Computed values

rSCAN run on ScAlBN3 (space group P3m1), on the lattice of GaAlBN3 finished: theoretical bandgap energy = 3.20 eV